According to r²SCAN, Ag7Mg2Ba3 [R-3m] has a lightness (L*) of 88, a CIELAB a* of -2, a CIELAB yellow-blue coordinate b* of 5 and a metric chroma C*_ab of 5. At the r²SCAN level, AlHo [Pbcm] shows a spectral reflectance R(λ) at 450 nm of 50 %, a spectral reflectance R(λ) at 550 nm of 54 %, a spectral reflectance R(λ) at 633 nm of 57 % and a spectral reflectance R(λ) at 650 nm of 58 %.